Computed values

Formula, Case, Method, Remark, Result
SiHI₂ adsorbed on the Si-terminated C54-TiSi₂(111) surface precovered with 8.8 Si atoms/nm², periodic surface cell of 1.36 square nanometres, rev-vdW-DF2, this method missed its lab check on clean surfaces, "formation energy (against HI(g), SiH4(g) and H2(g)) -2.32 eV; change in adsorption energy from the clean surface (positive if weaker) 0.16 eV"
an As vacancy near the interface of Al2O3 on As-terminated In0.5Ga0.5As(001), "3.8 Å into the In0.5Ga0.5As from interface 1, the upper As-terminated (001) face of In0.5Ga0.5As against Al2O3, at a site bonded to 2 Ga + 2 In, Fermi level at the VBM of In0.5Ga0.5As, against grey As", HISS, one site in one model; includes a wider rearrangement of the stack; not converged with the cell's size; not checked against measurements, formation energy (charge -1) 3.63 eV; formation energy (charge -2) 4.62 eV
extra oxygen atom in an interstitial position near the SiO₂/SiC(11̄00) boundary (4H polytype), "0.1 Å deep in a-SiO₂ from interface 2, 3 Si bonded in charge state +2, 2 Si bonded in charge state -2, EF = VBM of 4H-SiC, O₂-molecule chemical potential", HISS, one site in one model; includes a wider rearrangement of the stack; the defect moves or rebonds away from this site; not checked against measurements, formation energy (charge +1) -3.03 eV
SiH₂I adsorbed on Si-terminated CoSi₂(111) precovered with 9.0 Cl per nm², periodic surface cell of 1.12 square nanometres, r²SCAN+rVV10//rev-vdW-DF2, "the same calculation in rev-vdW-DF2 missed its lab check on clean surfaces; the surface itself rearranges; the layer rearranges into a higher form than its reference, and a lower one may exist; may include a further rebuilding of the surface", "formation energy (against SiH4(g), HI(g) and H2(g)) -0.09 eV; change in adsorption energy from the clean surface (positive if weaker) 1.86 eV"